Simulation summary

When BaO (Fm-3m) is measured, the ionisation energy is 5 eV (photoemission threshold). When the (0 0 1) rocksalt barium monoxide surface (13.7 Å slab) is calculated with r2SCAN, the ionization energy is 3.21 eV. We ran PBEsol on a sheet of Ga2TeS and found that its ionization energy is 5.63 eV. We ran PBE0@PBE on a sheet of HfZrSe4 (C2/m) (1 layer) and found that its ionization energy is 6.26 eV. When a (11-20) film of AsP (with a thickness of about 9 Å) is calculated with revPBE, the ionization energy is 4.83 eV. We ran AM05 on substitutional Fe on the W site (Fe_{W}) (next to 6 S) in a sheet of W2MoS4Se2 (16.7% Fe doping) and found that its ionization energy is 4.76 eV. When the (11-20) surface of Sr2CaF6 (P-3m1) (7.9 Å film) is calculated with HSE06@PBE, the ionization energy is 8.39 eV. We ran HSE06@PBE on the (0 1 0) SiGe surface (Imm2) (d_slab = 5.9 Å, hydrogen termination) and found that its ionization energy is 5.05 eV. We ran r2SCAN on the (0 1 0) BaNCSCl surface (P21/m) (9.1 Å slab) and found that its ionization energy is 5.91 eV. When the (10-10) Li2HCl surface (R-3m) (3.8 Å slab) is calculated with r2SCAN, the ionization energy is 5.74 eV. When the (11-20) sodium bismuth disulfide surface (R-3m) (4.0 Å slab) is calculated with PBEsol, the ionization energy is 4.88 eV. When a (110) film of silicon(IV) sulfide (roughly 10 Å in thickness, outermost S sites occupied by Se) is calculated with PBE, the ionization energy is 6.33 eV. We ran PBE+D3(BJ) on a sheet of GaTeCl (Pnnm) (2L) and found that its ionization energy is 6.53 eV.